First-principles data

compound & case & theory & remark & on-site force constant of F (softest direction) [eV/Å²] & on-site force constant of F (intermediate direction) [eV/Å²] & on-site force constant of F (stiffest direction) [eV/Å²] \\
\hline
zinc-blende silicon carbide & F$_{C}$ defect, charge +2, 1 unpaired electron & HSE & from a small supercell, whose images affect the defect strongly; rough, as an atom is too loosely held to be harmonic & 2.0 & 2.0 & 5.6 \\